DFT results

| formula | symmetry | case | theory | remark | isotropic ¹⁷⁷Hf hyperfine coupling a [MHz] | axial ¹⁷⁷Hf hyperfine coupling b (A∥ = a + 2b) [MHz] |
|---|---|---|---|---|---|---|
| HfO2 | Pca21 | F on O's site next to interstitial H, charge -1, spin 1/2, on the O site with 3 Hf at a mean 2.10 Å, about C1 symmetry, nucleus: Hf with 6 O at 2.10 to 2.41 Å, 1 F at 2.13 Å and 1 H at 2.19 Å, 3.52 Å from the atom with the most spin | DFT-HSE06 | hardly checked against measurements for such a metal; this charge is never the stable one; the electron may be partly the host's own; the orbital term is left out, and may be large; the isotropic part lacks core polarization | 71.9 | 6.75 |